DFT results

Q: What does DFT-r2SCAN give for CuAg4Ga2 (Cmmm, no. 65)?
A: The elastic constant (C11) is 143 GPa, the elastic constant (C12) is 90.0 GPa, the elastic constant (C13) is 52.9 GPa, the elastic constant (C22) is 125 GPa, the elastic constant (C23) is 89.5 GPa and the elastic constant (C33) is 133 GPa.